First-principles data

1. CaNaOF (space group P4/mmm): r2SCAN meta-GGA electron density of states mass 0.49 m_e, effective density of conduction states at 300 K 8.6e+18 per cm³, distance to the next conduction band 0.74 eV, hole mass 1.3 m_e, hole density of states mass 5.0 m_e, effective density of valence states at 300 K 2.8e+20 per cm³
2. CrScLa2S6 (space group P21/c): r2SCAN meta-GGA elastic constant (C46) 0.5 GPa
3. Fe2InI8 (space group Cm): r²SCAN+U+rVV10 mean Bader charge (Fe) 1.07 e, mean Bader charge (In) 1.20 e, mean Bader charge (I) -0.42 e
4. UCe2Na3Se6 (space group C2/m): r²SCAN+rVV10 shifted to the HSE06 gap calculated onset above band gap 0.05 eV, onset of direct absorption at 10 per μm 1.42 eV, direct absorption at 589 nm 6.3 per μm, efficiency of an ideal solar cell 0.5 μm thick by direct absorption 30.5 %
5. CoCr2B2 (space group P4/mbm): r2SCAN meta-GGA resistivity times mean free path along worst axis 19.2 ×10⁻¹⁶ Ω m², spin polarisation of current -11 %
6. In3Ag2CuLa3 (space group P-62m): r2SCAN meta-GGA bulk modulus 64 GPa
7. C11H6O4 (space group P-1): r²SCAN with spin–orbit coupling r2SCAN gap with the coupling 3.15 eV
8. ZnCd2Te3 (space group Cc): r²SCAN with spin–orbit coupling valence spin splitting 0.00 meV, conduction spin splitting 0.00 meV